Simulation summary

| formula | case | functional | remark | result |
|---|---|---|---|---|
| amorphous SiO2 of low density | one H2 molecule, at one cell's lowest site, centred 3.11 Å from the nearest atom of the undisturbed glass, closest contact H to O 2.77 Å, at rest | r2SCAN+rVV10 | the glass is a bond-switching model | QTAIM charge of the molecule 0.01 e; intramolecular bond length 0.746 angstrom; displacement of the most displaced atom of the amorphous host 0.02 angstrom; strain energy stored in the glass 0.00 eV |
| organosilicate glass (SiCOH) with 25% of the bridging O atoms replaced by CH2 (Si32C16O48H32 supercell) | one HF molecule, saddle-point configuration at the limiting constriction of one cell, centered 2.26 Å from the nearest atom of the unperturbed glass matrix, minimum contact distance 1.99 Å (H to H) | r2SCAN+rVV10 | the glass is a bond-switching model | QTAIM charge of the molecule -0.03 e; intramolecular bond length 0.938 angstrom; displacement of the most displaced atom of the amorphous host 0.22 angstrom; strain energy stored in the glass 0.04 eV |
| amorphous carbon-doped silicon oxide (SiCOH) with a methyl/Si molar ratio of two thirds (represented by Si27C18O45H54) | one CH4 molecule, static structure, most stable location in one simulation box, center-to-nearest-atom distance in undisturbed glass: 2.85 Å, shortest H···H contact: 2.64 Å | r2SCAN+rVV10 | the glass is a bond-switching model | QTAIM charge of the molecule 0.01 e; maximum bond length in the molecule 1.092 angstrom; displacement of the most displaced atom of the amorphous host 1.49 angstrom; strain energy stored in the glass 0.01 eV |
| hydrogenated a-C containing 36 atom % H (C96H54 supercell) | one NH3 molecule, transition structure at the limiting constriction of one cell, ring size 26 (all C), centered 1.48 Å from the closest atom of the pristine network, guest–host d_min = 1.78 Å for N···H | r2SCAN+rVV10 | the glass is a bond-switching model; for the intact gas, which may also react with the glass | QTAIM charge of the molecule 0.01 e; maximum bond length in the molecule 1.013 angstrom; displacement of the most displaced atom of the amorphous host 0.84 angstrom; strain energy stored in the glass 0.66 eV |
| carbon-doped oxide (SiCOH) with one CH3 for every three Si (amorphous Si30C10O55H30 model) | one H2O molecule, guest at the saddle point in one glass model's migration bottleneck, inside a ring with 13 Si and 13 O members, centred 1.35 Å from the nearest atom before gas insertion, tightest contact H to O 1.80 Å | r2SCAN+rVV10 | the glass is a bond-switching model; one of the path's saddles is unconfirmed, so the barrier may be too low; a lower path may be missing | QTAIM charge of the molecule -0.01 e; maximum bond length in the molecule 0.971 angstrom; displacement of the most displaced atom of the amorphous host 1.47 angstrom; strain energy stored in the glass 0.31 eV |
| hydrogenated amorphous silicon carbonitride (a-SiCN:H, 39 at.% H, Si36N22C28H54 cell) | one H2 molecule, static structure, most stable location in one simulation box, center-to-nearest-atom distance in undisturbed glass: 2.32 Å, shortest H···H contact: 2.29 Å | r2SCAN+rVV10 | the glass is a bond-switching model | QTAIM charge of the molecule -0.01 e; intramolecular bond length 0.747 angstrom; displacement of the most displaced atom of the amorphous host 0.21 angstrom; strain energy stored in the glass 0.01 eV |